We ran DFT-PBEsol on an atomically thin sheet of In2Sb2Se3Te3 (lattice fixed to that of Bi2Sb2Se3Te3) and found that its calculated band gap is 0.0 eV.